First-principles data

r²SCAN+rVV10 predicts that a-Si₇₀B₁₃C₁₇ (at.%, mass density 2.531 g cm⁻³) (remark: a learned potential made the glass) has a tensile modulus of 159 GPa, a bond length (mean) of 2.133 Å, a formation energy per atom (E_form) of 0.291 eV per atom and a calculated pressure of -0.92 GPa.
DFT-r2SCAN gives a-Sn₁₄Se₇₄S₁₂ (remark: a learned potential made the glass) a static k value of 9.11.
DFT-r2SCAN predicts that amorphous Ge71Ba17Nb12 oxide (remark: a learned potential made the glass) has a static k value of 9.31.
r²SCAN with HSE06's shift predicts that a-Ge₃₆Sb₁₅Se₄₄S₅ (remark: a learned potential made the glass; this method failed a lab check: Tauc gap, between like materials) has a calculated optical band gap (Tauc) of 0.804 eV.
r²SCAN with HSE06's shift predicts that amorphous Zn67Ga26Sn7 oxide (remark: a learned potential made the glass) has an index of refraction at 633 nm of 1.993.
r²SCAN+rVV10 predicts that a-(In₂O₃)₀.₃₈₉(ZnO)₀.₅(MgO)₀.₁₁₁ (remark: a learned potential made the glass) has a density of 6.231 g/cm^3, a tensile modulus of 106 GPa, a mean number of nearest neighbours around a cation of 4.96, a bond length (mean) of 2.092 Å and a formation energy per atom (E_form) of -1.77 eV per atom.
r²SCAN+rVV10 predicts that a-Al₀.₆₁Si₀.₃₉O₁.₃₆₂N₀.₂₂₂ (remark: a learned potential made the glass) has a density of 2.866 g/cm^3, a tensile modulus of 131 GPa, a mean number of nearest neighbours around a cation of 4.22, a bond length (mean) of 1.752 Å and a formation energy per atom (E_form) of -2.79 eV per atom.
r²SCAN+rVV10 predicts that amorphous Si36Al35Y29 oxide (remark: a learned potential made the glass) has a density of 3.538 g/cm^3, a tensile modulus of 106 GPa, a mean number of nearest neighbours around a cation of 4.92, a bond length (mean) of 1.962 Å and a formation energy per atom (E_form) of -3.32 eV per atom.